DFT results

transition-state theory on ωB97M-V//r2SCAN+rVV10 predicts that the reaction O-H* + Ru(EtCp)2 → O-Ru(EtCp)* + EtCpH (Ru(EtCp)2 = bis(ethylcyclopentadienyl)ruthenium) at a full inhibitor layer of butanoic acid (bound by nPrCOOH + OH* → C4H7O2* + H2O; 3.4 per nm²), less one molecule per cell, on amorphous SiO2 with 4.1 OH/nm² (1.45 nm² periodic slab, gas held at 10 Pa) (remark: not checked against measurements; an unconfirmed saddle; one patch of a glass that a learned potential made; the separated products may be too high; the slab has a lower form; with estimated vibrations) has a log10(r_net / s⁻¹) per site at 150 °C, competing reactions neglected of -20.2, a log10(r_net / s⁻¹) per site at 250 °C, competing reactions neglected of -17.0 and a log10(r_net / s⁻¹) per site at 350 °C, competing reactions neglected of -14.7.